Computed values

BaZn2 [C2/c, #15], r2SCAN structure, axes c < b < a | HSE06 + Boltzmann transport with a constant mean free path (remark: not checked against measurements; in the main functional it relaxed into a higher symmetry) | orbital contribution to the transverse MR ratio (3-axis avg., B·λ = 100 T·nm): 3.7 % | orbital contribution to the transverse MR ratio (3-axis avg., B·λ = 1000 T·nm): 87 % | longitudinal orbital magnetoresistance Δρ/ρ at Bℓ = 100 T nm, averaged over three axes: 2.0 % | longitudinal orbital magnetoresistance Δρ/ρ at Bℓ = 1000 T nm, averaged over three axes: 28 %
Ir6Sn5B2 [P-62m, #189], r2SCAN structure | r2SCAN + Boltzmann transport with a constant mean free path (remark: not checked against measurements) | orbital contribution to the transverse MR ratio (3-axis avg., B·λ = 100 T·nm): 3.5 % | orbital contribution to the transverse MR ratio (3-axis avg., B·λ = 1000 T·nm): 99 % | longitudinal orbital magnetoresistance Δρ/ρ at Bℓ = 100 T nm, averaged over three axes: 2.0 % | longitudinal orbital magnetoresistance Δρ/ρ at Bℓ = 1000 T nm, averaged over three axes: 32 %
La3Ni4Ga2 [C2/m], r2SCAN structure, axes b < c < a | HSE06 + Boltzmann transport with a constant mean free path (remark: not checked against measurements) | orbital contribution to the transverse MR ratio (3-axis avg., B·λ = 100 T·nm): 3.3 % | orbital contribution to the transverse MR ratio (3-axis avg., B·λ = 1000 T·nm): 76 % | longitudinal orbital magnetoresistance Δρ/ρ at Bℓ = 100 T nm, averaged over three axes: 1.6 % | longitudinal orbital magnetoresistance Δρ/ρ at Bℓ = 1000 T nm, averaged over three axes: 26 %
KGa [Pnma, #62], r2SCAN structure, axes b < c < a | PBEsol + Boltzmann transport with a constant mean free path (remark: not checked against measurements) | orbital contribution to the transverse MR ratio (3-axis avg., B·λ = 100 T·nm): 6.1 % | orbital contribution to the transverse MR ratio (3-axis avg., B·λ = 1000 T·nm): 120 % | longitudinal orbital magnetoresistance Δρ/ρ at Bℓ = 100 T nm, averaged over three axes: 2.8 % | longitudinal orbital magnetoresistance Δρ/ρ at Bℓ = 1000 T nm, averaged over three axes: 27 %
Ru9Zn7Sb8 [Fm-3m, #225], r2SCAN structure | HSE06 + Boltzmann transport with a constant mean free path (remark: not checked against measurements) | orbital contribution to the transverse MR ratio (3-axis avg., B·λ = 100 T·nm): 1.2 % | orbital contribution to the transverse MR ratio (3-axis avg., B·λ = 1000 T·nm): 59 % | longitudinal orbital magnetoresistance Δρ/ρ at Bℓ = 100 T nm, averaged over three axes: 1.1 % | longitudinal orbital magnetoresistance Δρ/ρ at Bℓ = 1000 T nm, averaged over three axes: 35 %
Y3AlC3 [Pmma, #51], r2SCAN structure, axes b < a < c | PBEsol + Boltzmann transport with a constant mean free path (remark: not checked against measurements; without dispersion, so weakly bound layers or chains may lie too far apart) | orbital contribution to the transverse MR ratio (3-axis avg., B·λ = 100 T·nm): 1.1 % | orbital contribution to the transverse MR ratio (3-axis avg., B·λ = 1000 T·nm): 44 % | longitudinal orbital magnetoresistance Δρ/ρ at Bℓ = 100 T nm, averaged over three axes: 0.35 % | longitudinal orbital magnetoresistance Δρ/ρ at Bℓ = 1000 T nm, averaged over three axes: 7.6 %
half-Heusler MgPdSb, r2SCAN structure | HSE06 + Boltzmann transport with a constant mean free path (remark: not checked against measurements) | orbital contribution to the transverse MR ratio (3-axis avg., B·λ = 100 T·nm): 0.70 % | orbital contribution to the transverse MR ratio (3-axis avg., B·λ = 1000 T·nm): 20 % | longitudinal orbital magnetoresistance Δρ/ρ at Bℓ = 100 T nm, averaged over three axes: 0.81 % | longitudinal orbital magnetoresistance Δρ/ρ at Bℓ = 1000 T nm, averaged over three axes: 19 %
La3Ge3Cl2 [C2/m, #12], r2SCAN structure, axes b < c < a | HSE06 + Boltzmann transport with a constant mean free path (remark: not checked against measurements; without dispersion, so weakly bound layers or chains may lie too far apart) | orbital contribution to the transverse MR ratio (3-axis avg., B·λ = 100 T·nm): 2.6 % | orbital contribution to the transverse MR ratio (3-axis avg., B·λ = 1000 T·nm): 50 % | longitudinal orbital magnetoresistance Δρ/ρ at Bℓ = 100 T nm, averaged over three axes: 1.4 % | longitudinal orbital magnetoresistance Δρ/ρ at Bℓ = 1000 T nm, averaged over three axes: 19 %
La2RhSi3 [P6/mmm, #191], r2SCAN structure | PBEsol + Boltzmann transport with a constant mean free path (remark: not checked against measurements) | orbital contribution to the transverse MR ratio (3-axis avg., B·λ = 100 T·nm): 4.3 % | orbital contribution to the transverse MR ratio (3-axis avg., B·λ = 1000 T·nm): 91 % | longitudinal orbital magnetoresistance Δρ/ρ at Bℓ = 100 T nm, averaged over three axes: 2.3 % | longitudinal orbital magnetoresistance Δρ/ρ at Bℓ = 1000 T nm, averaged over three axes: 31 %
Hf2Be17 [R-3m, #166], r2SCAN structure | PBEsol + Boltzmann transport with a constant mean free path (remark: not checked against measurements) | orbital contribution to the transverse MR ratio (3-axis avg., B·λ = 100 T·nm): 3.2 % | orbital contribution to the transverse MR ratio (3-axis avg., B·λ = 1000 T·nm): 64 % | longitudinal orbital magnetoresistance Δρ/ρ at Bℓ = 100 T nm, averaged over three axes: 1.8 % | longitudinal orbital magnetoresistance Δρ/ρ at Bℓ = 1000 T nm, averaged over three axes: 29 %
Ca5Ir [Pnma, #62], r2SCAN structure, axes c < a < b | HSE06 + Boltzmann transport with a constant mean free path (remark: not checked against measurements) | orbital contribution to the transverse MR ratio (3-axis avg., B·λ = 100 T·nm): 7.6 % | orbital contribution to the transverse MR ratio (3-axis avg., B·λ = 1000 T·nm): 110 % | longitudinal orbital magnetoresistance Δρ/ρ at Bℓ = 100 T nm, averaged over three axes: 5.0 % | longitudinal orbital magnetoresistance Δρ/ρ at Bℓ = 1000 T nm, averaged over three axes: 54 %
KAu4Sn6 [Fddd, #70], r2SCAN structure, axes a < b < c | r2SCAN+SOC + Boltzmann transport with a constant mean free path (remark: not checked against measurements) | orbital contribution to the transverse MR ratio (3-axis avg., B·λ = 100 T·nm): 6.2 % | orbital contribution to the transverse MR ratio (3-axis avg., B·λ = 1000 T·nm): 120 % | longitudinal orbital magnetoresistance Δρ/ρ at Bℓ = 100 T nm, averaged over three axes: 3.2 % | longitudinal orbital magnetoresistance Δρ/ρ at Bℓ = 1000 T nm, averaged over three axes: 34 %
NbNiP2 [Pnma, #62], r2SCAN structure, axes b < a < c | r2SCAN + Boltzmann transport with a constant mean free path (remark: not checked against measurements) | orbital contribution to the transverse MR ratio (3-axis avg., B·λ = 100 T·nm): 2.2 % | orbital contribution to the transverse MR ratio (3-axis avg., B·λ = 1000 T·nm): 58 % | longitudinal orbital magnetoresistance Δρ/ρ at Bℓ = 100 T nm, averaged over three axes: 0.88 % | longitudinal orbital magnetoresistance Δρ/ρ at Bℓ = 1000 T nm, averaged over three axes: 21 %
SrCd2Ga2 [I4/mmm, #139], r2SCAN structure | HSE06 + Boltzmann transport with a constant mean free path (remark: not checked against measurements) | orbital contribution to the transverse MR ratio (3-axis avg., B·λ = 100 T·nm): 0.86 % | orbital contribution to the transverse MR ratio (3-axis avg., B·λ = 1000 T·nm): 29 % | longitudinal orbital magnetoresistance Δρ/ρ at Bℓ = 100 T nm, averaged over three axes: 0.29 % | longitudinal orbital magnetoresistance Δρ/ρ at Bℓ = 1000 T nm, averaged over three axes: 8.9 %
Pt5AgSi [P4/mmm], r2SCAN structure | r2SCAN+SOC + Boltzmann transport with a constant mean free path (remark: not checked against measurements) | orbital contribution to the transverse MR ratio (3-axis avg., B·λ = 100 T·nm): 1.5 % | orbital contribution to the transverse MR ratio (3-axis avg., B·λ = 1000 T·nm): 42 % | longitudinal orbital magnetoresistance Δρ/ρ at Bℓ = 100 T nm, averaged over three axes: 0.51 % | longitudinal orbital magnetoresistance Δρ/ρ at Bℓ = 1000 T nm, averaged over three axes: 12 %
Li2AgIn [F-43m, #216], r2SCAN structure | r2SCAN+SOC + Boltzmann transport with a constant mean free path (remark: not checked against measurements) | orbital contribution to the transverse MR ratio (3-axis avg., B·λ = 100 T·nm): 0.40 % | orbital contribution to the transverse MR ratio (3-axis avg., B·λ = 1000 T·nm): 17 % | longitudinal orbital magnetoresistance Δρ/ρ at Bℓ = 100 T nm, averaged over three axes: 0.23 % | longitudinal orbital magnetoresistance Δρ/ρ at Bℓ = 1000 T nm, averaged over three axes: 9.3 %